SevenNet-0 (machine-learned potential) predicts that MoSTe (F-43m) has a lowest optical phonon at the zone centre (negative if imaginary) of 40.31 cm⁻¹.

PET-MAD-S 1.6 (machine-learned potential) gives Pb₃STe₂ (I4/mmm) a shear modulus (Hill average) of 20.38 GPa, a Young's modulus (Hill average) of 52.52 GPa, an elastic constant C11 of 68.78 GPa, an elastic constant C12 of 45.24 GPa, an elastic constant C13 of 9.64 GPa and an elastic constant C33 of 105.8 GPa.